Formula & Case & Theory & Remark & Silicon vacancy migration barrier in the [11$\bar{6}$] direction [eV] \\
\hline
Si self-diffusion along the Σ19 (331)[1-10] symmetric tilt grain boundary in diamond-cubic Si & charge state 0 & DD-PBE0 & not checked against measurements; not relaxed in its magnetic state; its electronic state is unsure & 1.58 \\